Computed values

* TaPt₅Zn₄ (P4/mmm): r²SCAN modulus of elasticity in shear 80.3 GPa, modulus of elasticity in tension 213 GPa, ν 0.33, density ρ 16.2 g/cm^3, B 205 GPa, elastic anisotropy index Aᵁ 0.56